Calculated properties

crystal & space group & case & functional & remark & result \\
\hline
the gas-phase reaction Ru(EtCp)(dmpd) + C6H5OH → Ru(OC6H5)(dmpd) + EtCpH & - & second reactant: a molecular model of a phenolic hydroxyl; surface modeled: an oxidised carbon mask, or a resist; EtCpH: 1-ethylcyclopentadiene, dmpd: 2,4-dimethylpentadienyl & PBE0-D3(BJ)//ωB97X-D3(BJ) & not checked against measurements & H(products) − H(reactants) at 298 K 196.2 kJ/mol \\
monoclinic InGaZnO$_{4}$ & P2/m, no. 10 & V$_{\mathrm{Zn}}$, Ga and Zn ordered in rows, charge -2, atom: Zn with 5 O at 1.96 to 2.12 Å, 3.1 Å from the defect & PBEsol ΔSCF on r2SCAN geometries & such values missed their lab check, which had only other elements & Zn 2p core-level binding energy shift from the defect-free crystal -0.82 eV \\
CH$_{3}$NH* on Ir(111) & - & - & rev-vdW-DF2 & - & shortest N–Ir bond length between adsorbate and surface 2.11 angstrom; d(C–H) in the adsorbate 1.10 angstrom; d(C–N) in the adsorbate 1.47 angstrom; d(N–H) in the adsorbate 1.03 angstrom \\
bare α-Al2O3(0001) & - & surface Al atom (bonded to 5 O; 0.7 Å below the adsorbate-free surface's top heavy atom) beside reacted GaMe3 (split into CH3Ga (on O) and 2 × CH3 (on Al)), coverage 0.73 per nm² & HSE06 ΔSCF on r2SCAN+rVV10 geometries & its lab check passed, but had no case like this; its calibration, in a metal, may not carry over; other products may be lower & Al 2p3/2 binding energy (referenced to the vacuum level of the adsorbate-free surface, calibrated to one measured line) 78.54 eV \\
pair of neutral Al and Cr atoms in vacuum & - & lowest electronic state found, head-on collision, by centre-of-mass energy & scalar-relativistic Hartree-Fock & not checked against measurements & distance of closest approach at 1000 eV 0.4332 angstrom; distance of closest approach at 3000 eV 0.2834 angstrom \\
gas-phase reaction Al(CH3CH(CH3)O)I2 → Al(CH3CHO)I2 + CH3 & - & - & rev-vdW-DF2//PBE0-D3(BJ) & not checked against measurements & 298 K enthalpy of reaction 349.6 kJ/mol \\
gas-phase ion-pair formation e⁻ + MoO(OMe) → Mo(OMe)⁺ + O⁻ + e⁻ & - & - & r2SCAN-D4//ωB97X-D3(BJ) & not checked against measurements & thermodynamic energy threshold E$_{thr}$ at 0 K 12.47 eV \\
bond scission in cyclo[CH(SiI$_{3}$)CHCHCHCH]* giving (Cp)* and SiI$_{3}$* on the Si-terminated (210) facet of TiSi (cell edges b < c < a) & - & - & harmonic transition-state theory on RPBE//rev-vdW-DF2 & close to its periodic image, so may depend on the cell's size & log10(k$_{f}$/s⁻¹) at 200 °C 2.0; log10(k$_{f}$/s⁻¹) at 300 °C 3.7; log10(k$_{f}$/s⁻¹) at 400 °C 5.0; log10 of the probability of reaction per surface impingement from the gas at 300 °C -12.0 \\
Al-doped Si (Fd-3m, 3.12 at.% substitutional Al, 1.5×10²¹ cm⁻³) & - & periodic array of neutral dopants, at the undoped r2SCAN lattice, no spin-orbit coupling & LAK on r2SCAN geometries & not checked against measurements & doped-to-undoped band velocity ratio at the Fermi surface, corrected for supercell band folding 0.98; Fermi-surface spectral weight of the unfolded band 76 %; Al band character at E$_{F}$ 7.2 %; contribution of the replaced host atom to the band at the Fermi surface before doping 3.1 % \\
amorphous 2:2:1 indium-gallium-zinc oxide & - & Ga atom (bonded to 5 O at 1.87 to 2.24 Å), defect-free, quenched sample 2 & LAK on r2SCAN geometries & such values missed their lab check; a learned potential made the glass & ⁷¹Ga quadrupole coupling constant (C_Q) -23.0 MHz \\
beta-Si$_{3}$N$_{4}$ & P6$_{3}$/m, no. 176 & In$_{\mathrm{Si}}$ & DD-RSH-CAM & a lower state may be missing; this method missed its lab check & (0/-) level relative to the valence band maximum 1.36 eV; (0/-) level's depth below the conduction band minimum 5.53 eV \\
amorphous In-Ga-Zn oxide (In:Ga:Zn = 1:3:6) & - & Ga atom (bonded to 4 O; 2.36 Å from the defect) at interstitial H (charge +1; as a hydroxyl; nearest metals Ga at 2.4 Å, Zn at 2.6 Å, Zn at 2.7 Å, Zn at 2.8 Å and Ga at 3.2 Å) & r2SCAN & such values missed their lab check; a learned potential made the glass & ⁷¹Ga quadrupole coupling constant (C_Q) 12.0 MHz; asymmetry parameter of the nuclear quadrupole interaction 0.80 \\
InP & - & V$_{\mathrm{P}}$, net spin 1 μB at charge +2 and 0 μB at charge +1 & HISS & one charge is never the lowest (negative U); from an extrapolated curve; such values missed their lab check & E$_{rel}$ (q = +2, from the q = +1 geometry) 0.77 eV \\
Si$_{28}$B$_{6}$P$_{4}$O$_{75}$ glass (a borophosphosilicate with Si, B and P in the atomic proportions 14:3:2) & - & reaction B-O + HF → B-F + H-O of one molecule with one B-O bond, at one 1.36 Å bond picked as typical, with the attacked B bonded to 3 O, and the leaving O to 1 B and 1 Si at an angle of 127° to the bond & PBE0-D3(BJ) on r2SCAN+rVV10 geometries & the same calculation in r2SCAN+rVV10 missed its lab check on reaction energies; the glass is a bond-switching model; the attacked bond doesn't fully break & Δ$_{r}$E relative to the infinitely separated molecule and glass, negative if exoergic -0.23 eV \\
Mo & - & P$_{\mathrm{Mo}}$ & RPBE & the same calculation in PBEsol missed its lab check & elastic dipole P, with P$_{ij}$ = P δ$_{ij}$ (positive for expansion of the host) -6.9 eV \\
surface-bound H$_{2}$ on aluminum-terminated RuAl(100) & - & - & detailed balance with unit sticking on optB88-vdW//rev-vdW-DF2 & the same calculation in rev-vdW-DF2 missed its lab check on binding energies & log10(k$_{des}$/s⁻¹) at 200 °C 11.6; log10(k$_{des}$/s⁻¹) at 300 °C 11.6; log10(k$_{des}$/s⁻¹) at 400 °C 11.5 \\
dehydrated amorphous SiO$_{2}$ with strained, exposed Si and a free OH density of 1.4 nm⁻² & - & band of the O-H stretch of OH bonded to Si (one mode per cell) at the reacting site before the step O-H* + SiMe3(NMe2) → O-SiMe3* + HNMe2, 1.5 nm² cell & PBEsol & one small patch, and a learned potential made the glass & average length of the bonds undergoing the stretching vibration 0.970 angstrom \\
N at the Σ13 (431)[-111] symmetric tilt grain boundary in fcc Cu & - & interstitial, 1.02 solute atoms per nm² & PBEsol + Landauer transport & the same calculation in r2SCAN missed its lab check on pure metals' clean boundaries; the solute changed the boundary's structure; may not be converged & excess specific resistance relative to the clean boundary 0.123 fΩ m²; areal resistance 0.264 fΩ m²; R̄ 23.4 %; area-normalized Landauer conductance 0.8869 ×10¹⁵ S/m² \\
amorphous 4:2:3 indium-gallium-zinc oxide & - & O atom (bonded to 3 In and 1 Zn; 3.45 Å from the defect) at interstitial H (charge -1; as a hydroxyl; nearest metals In at 2.6 Å, In at 2.8 Å, Zn at 2.8 Å, In at 2.9 Å and Zn at 3.0 Å) & r2SCAN & not checked against measurements; a learned potential made the glass; it may ionize in a larger cell; metals trap two of the electrons, and in HSE06 such forms are almost never as stable as charge +1; without the cell's charged background, about 0.2 eV higher per unit of positive charge; with the core hole its sign may differ & O 1s binding energy shift in the initial-state approximation, relative to the O mean in the pristine film 0.12 eV; initial-state ΔBE(O 1s) vs. the same atom without the defect 0.00 eV \\
one Ga atom on free-standing graphene with a single C vacancy & - & - & rev-vdW-DF2 on r2SCAN+rVV10 geometries & not checked against measurements; leaving the opening costs more & through-sheet diffusion barrier from where the atom lands 1.69 eV \\
bilayer of α-In2Se3-type In2S3 (fourfold side down) midway between AbBcA BcCaB and AbBcA CaAbC stacking & - & sites lettered from the bottom, anions in capitals & optB86b-vdW & not checked against measurements; rough, as the gap is nearly or fully closed; a layer's own planes slip at some shifts, so it may keep its form only by symmetry & potential step (top vacuum minus bottom vacuum) -2593.7 mV \\
pair of neutral Rh and Ag atoms in vacuum & - & lowest electronic state found, spin-unrestricted & scalar-relativistic r2SCAN & - & mean-square total spin ⟨S²⟩ at a distance of 1.4 Å 0.00; mean-square total spin ⟨S²⟩ at a distance of 1.5 Å 0.00; mean-square total spin ⟨S²⟩ at a distance of 1.6 Å 0.00; mean-square total spin ⟨S²⟩ at a distance of 1.8 Å 2.01; mean-square total spin ⟨S²⟩ at a distance of 2 Å 2.02; mean-square total spin ⟨S²⟩ at a distance of 2.2 Å 2.02 \\
amorphous form of HfOF$_{2}$ & - & reaction Hf* + 4 F* + Hhfac(g) → Hf vacancy + HfF3(hfac)(g) + HF(g) at a top Hf atom (originally bonded to 6 F), 1.39 nm² cell & RPBE//r2SCAN+rVV10 & r2SCAN+rVV10 missed its lab check on which materials etch; one site of one small amorphous model & overall reaction energy per atom removed 0.97 eV \\
mono-H-terminated Si(100)-(2×1) (one H bonded to each dimer atom) & - & etch step (*Si)2(*SiH)Si(OH) + HF(g) → (*Si)2SiF(OH) + *SiH2 (HF breaking the Si-Si dimer bond), 1.18 nm² cell & HSE06-D3(BJ)//r2SCAN+rVV10 & not checked against measurements & adsorption energy before reaction (negative if bound) -0.48 eV; energy of the product relative to the separated reactants -1.39 eV \\
hydroxylated m-ZrO$_{2}$($\bar{1}$11) with 4.5 bridging OH/nm² & - & tetrakis(dimethylamido)zirconium adsorbed on a full inhibitor layer of bis(dimethylamino)dimethylsilane (bound by SiMe2(NMe2)2 + H* → SiC4H12N* + C2H7N; 2.3 per nm²), 1.33 nm² cell & transition-state theory on HSE06-D3(BJ)//r2SCAN+rVV10 & not checked against measurements; the reference layer relaxed to a lower form; with estimated vibrations & log10 k$_{des}$ (k$_{des}$ in s⁻¹) for desorption of the intact molecule at 150 °C 12.0 \\
gas-phase reaction Rh(iPr-amd)(C2H4)2 + NH3 → Rh(NH2)(C2H4)2 + HiPr-amd & - & iPr-amd: N,N'-diisopropylacetamidinato & r2SCAN-D4//PBE0-D3(BJ) & not checked against measurements & molar enthalpy of reaction, Δ_rH_m, at 298 K 113.7 kJ/mol \\
the gas-phase dissociative ionization e⁻ + Al(OSiH3) → Al⁺ + SiH3O + 2 e⁻ & - & - & PBE0-D3(BJ)//ωB97X-D3(BJ) & not checked against measurements & thermodynamic energy threshold E$_{thr}$ at 0 K 11.77 eV \\
SiO$_{2}$/Al$_{0.25}$Ga$_{0.75}$N system (polar Al$_{0.25}$Ga$_{0.75}$N orientations) & - & N atom (bonded to 4 Al at 1.90 to 1.92 Å; 3.3 Å into the Al0.25Ga0.75N from the interface at the N face (000-1) of Al0.25Ga0.75N) in a stack & HSE06 & one small model of the interface & q$_{IAO}$(N) in the ground state -1.07 e \\
the gas-phase dissociative electron attachment e⁻ + VH4 → VH3⁻ + H & - & - & B2GP-PLYP-D3(BJ)//ωB97X-D3(BJ) & not checked against measurements & thermodynamic energy threshold E$_{thr}$ at 0 K 0.19 eV \\
orthorhombic MgAlSi & Pnma, no. 62 & - & r2SCAN & not checked against measurements & percentage Mg s character of the projected density of states at the Fermi level 14 %; PDOS_Mg-p(E$_{F}$)/ΣPDOS(E$_{F}$) 7 %; Mg d contribution to the projected density of states at the Fermi level 1 %; percentage Al s character of the projected density of states at the Fermi level 15 %; PDOS_Al-p(E$_{F}$)/ΣPDOS(E$_{F}$) 28 %; Al d contribution to the projected density of states at the Fermi level 3 % \\
amorphous oxide of In and Zn in the atomic ratio 1:5 & - & Zn atom (bonded to 5 O; to 4 O without the defect; 3.23 Å from the defect) at an O vacancy (charge +2; the missing O was bonded to 3 In; nearest metals In at 2.1 Å, In at 2.3 Å, In at 2.9 Å, Zn at 2.9 Å and Zn at 3.1 Å) & LAK on r2SCAN geometries & such values missed their lab check; a learned potential made the glass; includes a lasting rearrangement of the glass & ⁶⁷Zn C_Q 10.9 MHz \\
amorphous oxide of Ga and Zn in the atomic ratio 2:1 & - & Ga atom (bonded to 4 O at 1.83 to 1.88 Å), defect-free, quenched sample 2 & LAK on r2SCAN geometries & such values missed their lab check; a learned potential made the glass & ⁷¹Ga quadrupole coupling constant (C_Q) -8.1 MHz \\